Within r2SCAN-D4//PBE0-D3(BJ), the gas-phase reaction ZrEt4 + H2S → ZrEt3(SH) + C2H6 (remark: not checked against measurements) is found to have a reaction enthalpy at 298 K of -160.5 kJ/mol.

Within r2SCAN meta-GGA, an O atom (bonded to 1 In and 2 Ga at 1.88 to 2.17 Å) in amorphous In-Ga-Zn oxide (In:Ga:Zn = 1:3:2) (defect-free, quenched sample 3) (remark: such values missed their lab check; a learned potential made the glass) is found to have a quadrupole coupling C_Q of ¹⁷O of 3.15 MHz and a field-gradient asymmetry η of 0.80.

An O atom (bonded to 2 Ga and 1 Zn; 3.14 Å from the defect) at interstitial H (charge +1; as a hydroxyl; nearest metals In at 2.6 Å, In at 2.6 Å, In at 2.9 Å, Ga at 3.1 Å and In at 3.1 Å) in low-density amorphous structure of InGaZnO4 at 5.24 grams per cubic centimetre was studied in HSE06 on r2SCAN geometries (remark: such values missed their lab check; a learned potential made the glass; the sign means little, as η is near 1), where its quadrupole coupling C_Q of ¹⁷O equals -4.44 MHz.

Within ωB97M-V/SMD//B3LYP-D4, the process SiF(SiH3)3 + H2O2 → SiF(SiH3)2(OSiH3) + H2O in the aqueous phase (undissociated molecules at 1 mol/L in pure water, no explicit solvent) (remark: checked against only a few measurements) is found to have a Gibbs energy of reaction at 25 °C of -517.8 kJ/mol and an electronic energy of reaction of -533.5 kJ/mol.

An O atom (bonded to 1 Ga and 2 Zn; 3.86 Å from the defect) at an O vacancy (charge +2; the missing O was bonded to 3 In and 1 Zn; nearest metals In at 2.1 Å, Zn at 2.1 Å, In at 2.3 Å, In at 2.7 Å and In at 3.3 Å) in amorphous indium gallium zinc oxide with an atomic ratio of In:Ga:Zn = 2:1:2 was studied in LAK on r2SCAN geometries (remark: such values missed their lab check; a learned potential made the glass), where its quadrupole coupling C_Q of ¹⁷O equals 2.24 MHz.

an isolated system of one neutral scandium atom and one neutral iron atom (lowest electronic state found, classical scattering by the repulsive part of the potential, Fe striking Sc at rest, by laboratory energy) was studied in scalar-relativistic r2SCAN (remark: not checked against measurements), where its nuclear stopping cross section (at 224 eV) equals 313 eV Å², its nuclear stopping cross section (at 673 eV) equals 590 eV Å², its nuclear stopping cross section (at 2242 eV) equals 1090 eV Å² and its nuclear stopping cross section (at 6727 eV) equals 1610 eV Å².

Within r2SCAN + Landauer transport, the Σ83 (119)[1-10] symmetric tilt grain boundary in fcc Ir (remark: this method missed its lab check) is found to have a specific resistance of 0.576 fΩ m², a mean electron reflection probability of 53.9 % and a Landauer conductance per area of 0.9348 ×10¹⁵ S/m².

Within r2SCAN meta-GGA, an O atom (bonded to 1 In, 1 Ga and 1 Zn; 3.96 Å from the defect) at an O vacancy (charge 0; the missing O was bonded to 1 In, 1 Ga and 1 Zn; nearest metals Ga at 1.5 Å, Zn at 1.6 Å, In at 2.1 Å, In at 3.2 Å and In at 3.4 Å) in amorphous indium gallium zinc oxide with an atomic ratio of In:Ga:Zn = 4:2:3 (remark: not checked against measurements; a learned potential made the glass; with the core hole its sign may differ) is found to have an initial-state O 1s binding-energy shift (relative to its element's mean in the defect-free film) of -0.09 eV and an initial-state O 1s binding-energy shift (relative to the same atom without the defect) of 0.04 eV.